{"compound": "Al5CuPt6", "space_group": "Immm", "method": "r2SCAN", "λ at the reflectance dip [nm]": 550, "dip reflectance [%]": 42}